First-principles data

r2SCAN gives Sr₃Ag₂Sn₂P₄ (No. 164) a N(E) within ~0.4 eV of EF of 0.232 states/eV per atom.
r2SCAN predicts that Hf3Ni2IrCu3Al3 (Imm2) has a calculated density of 10.63 g/cm3, an average nearest-neighbour interatomic distance of 2.617 Å, an a of 4.355 Å, a unit-cell edge length b of 13.00 Å, a cell length c of 6.161 Å and an average bond length from Ir to its 8 closest atoms of 2.701 Å.